ordered Al0.4In0.6N in Imm2
functional: HSE
calculated bandgap: 1.79 eV
lab value: Al0.4In0.6N (alloy, P63mc): optical gap = 2.3 eV (film, 298 K, apparent gap, high residual carrier concentration, optical transmittance)

layered LiMoO2 in R-3m, at 6 GPa
functional: HSE12s
calculated bandgap: 0.00 eV

ZrTaSi in P4/nmm
functional: SCAN
calculated bandgap: 0.00 eV

CaMgSi2Al in I-4m2, on the lattice of CaMgGa2Al
functional: LDA
calculated bandgap: 0.00 eV

BaMgAg2V2O8 in P-3, +1.5% uniaxial strain along [1-100]
functional: HSE
calculated bandgap: 4.33 eV

β-germanium nitride
functional: HSE
calculated bandgap: 3.84 eV

YSc2AlN4 in R-3m, at 9 gigapascals
functional: HSE
calculated bandgap: 1.05 eV

CdMgSSe in R3m, -1.5% biaxial strain in the (0001) plane
functional: HSE
calculated bandgap: 2.14 eV

Ca2La4Co3Ni in Cm
functional: LDA
calculated bandgap: 0.00 eV

ScGa2N3 in Imm2
functional: HSE
calculated bandgap: 3.67 eV

VRu2Zn in P4/mmm, ε_[110] = -1.5%, uniaxial
functional: HSE03
calculated bandgap: 0.00 eV

La2AlSi2 in Immm, in the Y2AlSi2 lattice
functional: r2SCAN+SOC
calculated bandgap: 0.00 eV

NbNi2 in C2/m
functional: optB88-vdW
calculated bandgap: 0.00 eV

CdZn2S3 in P3m1, at 1.5 GPa
functional: QSGW
calculated bandgap: 3.35 eV

Sr2Mn2OSe2F2 in I4/mmm
functional: vdW-DF2
calculated bandgap: 0.50 eV

YGa2AlN4 in I-4
functional: DD-RSH-CAM
calculated bandgap: 3.66 eV